Q: What does PBEsol ΔSCF on r2SCAN geometries give for the Mg-Mg pair (Mg(B)–Mg(B)) in h-BN (at the measured lattice, charge -2, atom: Mg with 3 N at 1.88 to 2.00 Å, part of the defect) (remark: such values missed their lab check, which had only other elements; the frozen core may make Mg's shifts 10 to 20% too large)?
A: The Mg 2p BE shift referenced to the magnesium-on-boron defect with charge -1 is 0.21 eV.